{"compound": "BaMg2O3", "space_group": "Immm", "system": "-1.5% biaxial strain in the (010) plane", "method": "HSEsol", "calculated lowest direct band-gap energy E_dir [eV]": 4.904}